DFT results

Task: estimate the DFT (PBEsol) result for VMoN2 (P-6m2, hexagonal) ((0001) plane strained biaxially by +2%).
Answer: softest optical mode frequency at q = 0 (negative if unstable) 146.0 1/cm

Q: What does DFT-LDA give for a sheet of V2S3Se (on the lattice of Sn2S3Se) (remark: doubtful)?
A: The vacuum work function is 5.77 eV.

Task: estimate the DFT (PBE) result for Ru5Co (P-6m2) (on the lattice of Ru5Ir).
Answer: average DOS within approximately ±0.2 eV of the Fermi level 0.944 states/eV per atom, spin polarization around the Fermi energy -5.09 % and largest local magnetic moment (spin contribution) 1.476 μ_B

Q: What does DFT (PBE) give for PdPtGeSi (Pm, monoclinic)?
A: The density ρ is 10.44 g cm⁻³, the average nearest-neighbor distance is 2.464 Å, the unit cell dimension a is 5.714 Å, the length of lattice vector b is 3.633 Å, the unit cell dimension c is 6.164 Å and the β (conventional cell) is 90.49 degrees.